Calculated properties

Calculations on the reaction H2S(g) → SH* + H* (dissociative adsorption; SH goes to the In atom and H to the P atom) at two top atoms that surface each other across a trough (bare In and bare P) on clean InP(110) (1.47 nm² cell) with r2SCAN+rVV10 yield a TS bond length of the new S-In bond of 2.61 Å, a TS bond length of the new H-P bond of 1.70 Å, a TS bond length of the scissile S-H bond of 1.72 Å and a transition-state ν_imag (lower bound) of 570 1/cm.